Simulation summary

Compound, System, Functional, Remark, ¹⁷O C_Q [MHz]
amorphous InGaZnO4 with a low mass density of 5.24 g cm⁻³, "O atom (bonded to 2 Ga and 2 Zn at 1.88 to 2.08 Å), sample 8, generated by quenching, no defect introduced", r2SCAN with semicore states, such values missed their lab check; a learned potential made the glass, -2.90